Simulation summary

- molybdenum disilicide in I4/mmm, C11b, tension ∥ [110], all other σ_ij = 0: r2SCAN meta-GGA separation of the molybdenum–silicon neighbours most extended by the load at 0% applied tensile strain 2.605 Å, separation of the molybdenum–silicon neighbours most extended by the load at 1% applied tensile strain 2.623 Å, separation of the molybdenum–silicon neighbours most extended by the load at 2.5% applied tensile strain 2.651 Å, separation of the molybdenum–silicon neighbours most extended by the load at 5% applied tensile strain 2.699 Å, separation of the molybdenum–silicon neighbours most extended by the load at 7.5% applied tensile strain 2.748 Å, separation of the molybdenum–silicon neighbours most extended by the load at 10% applied tensile strain 2.797 Å